First-principles data

## tetragonal Ag2HgSiTe4 (I-42m)
DFT-LDA results
formation energy: -0.04 eV/atom

## tetragonal Ta2Ru6AlZn3 (I4mm)
r2SCAN meta-GGA results
formation energy: -0.35 eV/atom